{"formula": "HgZnSeS", "sg": "Cc", "case": "+2.4% uniaxial strain along [010], other dimensions held", "xc": "hybrid DFT (HSE06)", "average nearest-neighbor distance [Å]": 2.454, "smallest first-neighbour distance of mercury [Å]": 2.587, "maximum first-shell Hg–neighbour separation r_max [Å]": 2.680}
{"formula": "AgBiBr₆Li₂", "sg": "R3", "case": "+3% biaxial strain in (0001), no Poisson relaxation", "xc": "DFT (r2SCAN)", "average nearest-neighbor distance [Å]": 2.787, "smallest first-neighbour distance of lithium [Å]": 2.698, "maximum first-shell Li–neighbour separation r_max [Å]": 3.096}
{"formula": "AgCd2AlS4", "sg": "I-42m", "case": "on the lattice of AgHg2AlS4", "xc": "DFT (r2SCAN)", "average nearest-neighbor distance [Å]": 2.378, "average distance from the Cd site to its 4 nearest neighbors [Å]": 2.549}
{"formula": "Ga₂In₂S₃Se", "sg": "R3m", "case": "+2% biaxial strain in (0001), no Poisson relaxation", "xc": "r2SCAN+D3(BJ)", "average nearest-neighbor distance [Å]": 2.476, "smallest first-neighbour distance of indium [Å]": 2.516, "maximum first-shell In–neighbour separation r_max [Å]": 2.795}
{"formula": "Mg3NSb", "sg": "Pm-3m", "case": "+1.6% biaxial strain in the (001) plane, other dimensions held", "xc": "DFT (r2SCAN)", "average nearest-neighbor distance [Å]": 2.368, "smallest first-neighbour distance of antimony [Å]": 3.093, "maximum first-shell Sb–neighbour separation r_max [Å]": 3.118}
{"formula": "CaFS", "sg": "C2/m", "case": "lattice parameters set to BaSF values", "xc": "hybrid DFT (HSE06)", "average nearest-neighbor distance [Å]": 2.358, "average distance from the Ca site to its 4 nearest neighbors [Å]": 2.496}
{"formula": "wurtzite BeO", "case": "ε = +2% along [11̄00], all other strain components zero", "xc": "DFT (r2SCAN)", "average nearest-neighbor distance [Å]": 1.652, "smallest first-neighbour distance of beryllium [Å]": 1.652, "maximum first-shell Be–neighbour separation r_max [Å]": 1.664}
{"formula": "NbS₂Te₂W", "sg": "P6̄m2", "case": "lattice parameters set to TiWS₂Te₂ values", "xc": "r2SCAN+rVV10", "average nearest-neighbor distance [Å]": 2.606, "average distance from the Nb site to its 6 nearest neighbors [Å]": 2.502}
{"formula": "C₂Mg", "sg": "P6/mmm", "case": "lattice parameters set to MgB₂ values", "xc": "DFT (r2SCAN)", "average nearest-neighbor distance [Å]": 2.011, "average distance from the C site to its 3 nearest neighbors [Å]": 1.769}
{"formula": "CuNiSiSr", "sg": "R3m", "case": "lattice parameters set to SrNiCuGa values", "xc": "DFT (r2SCAN)", "average nearest-neighbor distance [Å]": 2.561, "average distance from the Si site to its 6 nearest neighbors [Å]": 2.444}
{"formula": "CaMgRh2O2", "sg": "Fmmm", "xc": "DFT (PBEsol)", "remark": "doubtful", "average nearest-neighbor distance [Å]": 2.024, "cell parameter a [Å]": 7.056, "lattice parameter b [Å]": 8.067, "average distance from the O site to its 2 nearest neighbors [Å]": 1.963}
{"formula": "CdMgSSe", "sg": "Pmm2", "case": "-2.25% biaxial strain in (001), no Poisson relaxation", "xc": "hybrid DFT (HSE06)", "average nearest-neighbor distance [Å]": 2.648, "smallest first-neighbour distance of selenium [Å]": 2.637, "maximum first-shell Se–neighbour separation r_max [Å]": 2.775}
{"formula": "MgBeGe2As4", "sg": "I-4", "case": "on the lattice of MgBeSn2As4", "xc": "DFT (r2SCAN)", "average nearest-neighbor distance [Å]": 2.467, "average distance from the Ge site to its 4 nearest neighbors [Å]": 2.531}
{"formula": "AlCu₄Zn", "sg": "C2/m", "case": "+1.5% biaxial strain in (100), no Poisson relaxation", "xc": "DFT (PBEsol)", "average nearest-neighbor distance [Å]": 2.572, "smallest first-neighbour distance of zinc [Å]": 2.577, "maximum first-shell Zn–neighbour separation r_max [Å]": 2.706}
{"formula": "BiKNa₂", "sg": "Fm3̄m", "case": "lattice parameters set to KNa₂Sb values", "xc": "DFT (PBEsol)", "average nearest-neighbor distance [Å]": 3.328, "average distance from the Bi site to its 8 nearest neighbors [Å]": 3.328}
{"formula": "O₈ScV₂Y", "sg": "I4̄", "case": "+1.5% biaxial strain in (001), no Poisson relaxation", "xc": "DFT (r2SCAN)", "average nearest-neighbor distance [Å]": 1.829, "smallest first-neighbour distance of scandium [Å]": 2.276, "maximum first-shell Sc–neighbour separation r_max [Å]": 2.300}
{"formula": "AsBi₂In₅P₂", "sg": "R3m", "case": "lattice parameters set to In₅P₂AsSb₂ values", "xc": "DFT (r2SCAN)", "average nearest-neighbor distance [Å]": 2.644, "average distance from the Bi site to its 4 nearest neighbors [Å]": 2.814}
{"formula": "NOP", "sg": "Cc", "case": "+3% biaxial strain in (001), no Poisson relaxation", "xc": "hybrid DFT (HSE06)", "average nearest-neighbor distance [Å]": 1.565, "smallest first-neighbour distance of nitrogen [Å]": 1.551, "maximum first-shell N–neighbour separation r_max [Å]": 1.552}
{"formula": "Ta5Pt", "sg": "C2/m", "case": "+1.5% biaxial strain in the (100) plane, other dimensions held", "xc": "DFT (r2SCAN)", "average nearest-neighbor distance [Å]": 2.849, "smallest first-neighbour distance of tantalum [Å]": 2.845, "maximum first-shell Ta–neighbour separation r_max [Å]": 3.423}
{"formula": "α-Bi₂O₅Se", "case": "+1.6% biaxial strain in (100), no Poisson relaxation", "xc": "r2SCAN+D3(BJ)", "average nearest-neighbor distance [Å]": 1.930, "smallest first-neighbour distance of oxygen [Å]": 1.695, "maximum first-shell O–neighbour separation r_max [Å]": 2.468}
{"formula": "As₄Ga₅P", "sg": "Imm2", "case": "lattice parameters set to In₅PAs₄ values", "xc": "DFT (r2SCAN)", "average nearest-neighbor distance [Å]": 2.604, "average distance from the Ga site to its 4 nearest neighbors [Å]": 2.628}
{"formula": "AgLaPt₂Zn₂", "sg": "Cccm", "case": "lattice parameters set to LaAgPt₂Al₂ values", "xc": "DFT (r2SCAN)", "average nearest-neighbor distance [Å]": 2.695, "average distance from the Zn site to its 6 nearest neighbors [Å]": 2.596}
{"formula": "BiGeSe₃", "sg": "R3̄", "case": "lattice parameters set to SiBiSe₃ values", "xc": "r2SCAN+D3(BJ)", "average nearest-neighbor distance [Å]": 2.483, "average distance from the Ge site to its 4 nearest neighbors [Å]": 2.369}
{"formula": "Ag₃AsO₄", "sg": "R3c", "case": "lattice parameters set to Ag₃PO₄ values", "xc": "DFT (r2SCAN)", "average nearest-neighbor distance [Å]": 1.895, "average distance from the As site to its 4 nearest neighbors [Å]": 1.695}